Simulation summary

ferroelectric orthorhombic hafnium dioxide, Ti–Zr complex (Ti_Hf–Zr_Hf), charge -1, spin 1/2, about C1 symmetry, nucleus: Zr with 7 O at 2.04 to 2.30 Å, part of the defect, 3.73 Å from the atom with the most spin by HSE06 (remark: the electron may be partly the host's own) → net spin on the atom (in its Voronoi cell) 0.004 electrons, net d spin on the atom (in its PAW sphere) 0.003 electrons
4H-carborundum, Ag at the Si position, 4H polytype, charge -1, spin 1, on the hexagonal site of Si, about C3v symmetry, nucleus: Ag with 4 C at 2.13 to 2.15 Å, part of the defect, 2.14 Å from the atom with the most spin by HSE06 → net spin on the atom (in its Voronoi cell) 0.346 electrons, net s spin on the atom (in its PAW sphere) -0.007 electrons, net p spin on the atom (in its PAW sphere) 0.050 electrons, net d spin on the atom (in its PAW sphere) 0.208 electrons, net f spin on the atom (in its PAW sphere) 0.002 electrons
ordered Hf₀.₅Zr₀.₅O₂ (space group #7), La–Ti complex (La_Hf–Ti_Hf), polar orthorhombic phase, Hf and Zr in alternate (001) planes, charge 0, spin 1/2, about C1 symmetry, nucleus: Ti with 7 O at 1.86 to 2.40 Å, part of the defect, 2.16 Å from the atom with the most spin by HSE06 (remark: a lower, rearranged state exists) → net spin on the atom (in its Voronoi cell) -0.037 electrons, net s spin on the atom (in its PAW sphere) -0.002 electrons, net p spin on the atom (in its PAW sphere) -0.003 electrons, net d spin on the atom (in its PAW sphere) -0.035 electrons
zircon-type hafnium orthosilicate, Ni at the Hf position, charge 0, spin 1, about C1 symmetry, nucleus: Hf with 8 O at 2.08 to 2.29 Å, 3.28 Å from the atom with the most spin by HSE06 → net spin on the atom (in its Voronoi cell) 0.000 electrons